Simulation summary

Al(iPr)3 adsorbed on α-cristobalite SiO2(101) with 4.9 single silanols per nm², molecularly adsorbed at 0.61 per nm²
functional: r2SCAN+rVV10
shortest bond from adsorbate Al to surface O: 2.00 Å
largest Al-C bond length change upon adsorption: 0.031 Å

AlH3(NMe3) adsorbed on Ru(0001), with a quarter layer of O in hcp hollows (2×2), molecularly adsorbed at 0.99 per nm²
functional: r2SCAN+rVV10
remark: at best metastable, as a reacted form is lower in r2SCAN+rVV10
shortest bond from adsorbate Al to surface O: 2.00 Å
shortest bond from adsorbate H to surface Ru: 1.68 Å
largest Al-H bond length change upon adsorption: 0.230 Å
largest Al-N bond length change upon adsorption: 0.096 Å